First-principles data

| compound | space group | system | method | remark | ratio to the bulk's conductivity (at the same constant relaxation time) |
|---|---|---|---|---|---|
| NiSi2 | Fm-3m | freestanding 1.55 nm (111) film, 15 atomic layers thick, terminated on each side by Si 0.78 Å above the next Ni plane before relaxation, current in the [10-1] direction at 300 K | PBEsol on rescaled r²SCAN geometries | not checked against measurements | 0.824 |
| Al | Fm-3m | freestanding nanowire (growth direction [100], diameter 2.35 nm), 109 atoms per unit cell, T = 300 K, transport along the wire axis | r2SCAN meta-GGA | not checked against measurements | 0.498 |
| AlCo | Pm-3m | freestanding 0.41 nm (111) film, 5 atomic planes, both outermost planes Al, [1-21] transport at 300 K | RPBE on rescaled PBEsol geometries | not checked against measurements | 1.01 |